Crystal	System	Method	Remark	Result
amorphous gallium zinc oxide with an atomic Ga:Zn ratio of 1:2	48 Zn atoms, pristine, quenched model 4	r2SCAN with semicore states	such values missed their lab check; a learned potential made the glass	mean size of the quadrupole coupling C_Q of ⁶⁷Zn (over all) 26.7 MHz; mean size of the quadrupole coupling C_Q of ⁶⁷Zn (over the 4 bonded to 3 O) 53.1 MHz; mean size of the quadrupole coupling C_Q of ⁶⁷Zn (over the 36 bonded to 4 O) 24.6 MHz; mean size of the quadrupole coupling C_Q of ⁶⁷Zn (over the 8 bonded to 5 O) 22.7 MHz
amorphous indium zinc oxide with an atomic In:Zn ratio of 5:1	12 Zn atoms, pristine, quenched model 5	r2SCAN with semicore states	such values missed their lab check; a learned potential made the glass	mean size of the quadrupole coupling C_Q of ⁶⁷Zn (over all) 20.1 MHz; mean size of the quadrupole coupling C_Q of ⁶⁷Zn (over the 9 bonded to 4 O) 21.6 MHz; mean size of the quadrupole coupling C_Q of ⁶⁷Zn (over the 3 bonded to 5 O) 15.5 MHz
amorphous 2:3:1 indium-gallium-zinc oxide	12 Zn atoms, pristine, quenched model 5	LAK on r2SCAN geometries	such values missed their lab check; a learned potential made the glass	mean size of the quadrupole coupling C_Q of ⁶⁷Zn (over all) 21.5 MHz; mean size of the quadrupole coupling C_Q of ⁶⁷Zn (over the 8 bonded to 4 O) 24.2 MHz; mean size of the quadrupole coupling C_Q of ⁶⁷Zn (over the 4 bonded to 5 O) 16.0 MHz
amorphous In-Ga-Zn oxide (In:Ga:Zn = 2:1:3)	36 Zn atoms, defect-free, quenched sample 3	r2SCAN with semicore states	such values missed their lab check; a learned potential made the glass	mean size of the quadrupole coupling C_Q of ⁶⁷Zn (over all) 23.5 MHz; mean size of the quadrupole coupling C_Q of ⁶⁷Zn (over the 31 bonded to 4 O) 22.2 MHz
amorphous 1:2:1 indium-gallium-zinc oxide	18 Zn atoms, pristine, quenched model 6	LAK on r2SCAN geometries	such values missed their lab check; a learned potential made the glass	mean size of the quadrupole coupling C_Q of ⁶⁷Zn (over all) 22.1 MHz; mean size of the quadrupole coupling C_Q of ⁶⁷Zn (over the 13 bonded to 4 O) 24.5 MHz; mean size of the quadrupole coupling C_Q of ⁶⁷Zn (over the 5 bonded to 5 O) 16.1 MHz
amorphous In-Zn oxide (In:Zn = 1:2)	48 Zn atoms, defect-free, quenched sample 6	r2SCAN with semicore states	such values missed their lab check; a learned potential made the glass	mean size of the quadrupole coupling C_Q of ⁶⁷Zn (over all) 19.8 MHz; mean size of the quadrupole coupling C_Q of ⁶⁷Zn (over the 42 bonded to 4 O) 20.4 MHz; mean size of the quadrupole coupling C_Q of ⁶⁷Zn (over the 6 bonded to 5 O) 15.4 MHz
amorphous 2:1:1 indium-gallium-zinc oxide	defect-free	LAK on r2SCAN geometries	such values missed their lab check; a learned potential made the glass	mean size of the quadrupole coupling C_Q of ⁶⁷Zn (highest of 8 quenched samples) 26.3 MHz; scatter (1σ) of the mean size of the quadrupole coupling C_Q of ⁶⁷Zn (over 8 quenched samples) 2.2 MHz; mean size of the quadrupole coupling C_Q of ⁷¹Ga (mean over 8 quenched samples) 16.2 MHz; mean size of the quadrupole coupling C_Q of ⁷¹Ga (lowest of 8 quenched samples) 14.0 MHz; mean size of the quadrupole coupling C_Q of ⁷¹Ga (highest of 8 quenched samples) 17.6 MHz; scatter (1σ) of the mean size of the quadrupole coupling C_Q of ⁷¹Ga (over 8 quenched samples) 1.2 MHz